crystal & case & method & remark & calculated slab band gap before the recoil [eV] \\
\hline
Si(100)(2×1) with H–Si–Si–H dimers after taking up 1.7 × 10¹⁴ HF/cm² & recoil ejection of SiF2 from the surface, kick along the outward normal to the group SiF2 as a whole, which has 2 Si-Si bonds to the surface and whose Si lies 1.38 Å below the highest atom, 1.18 nm² cell at 0 K & DFT (r2SCAN) & on a coarse k-mesh that may miss the band edges & 1.77 \\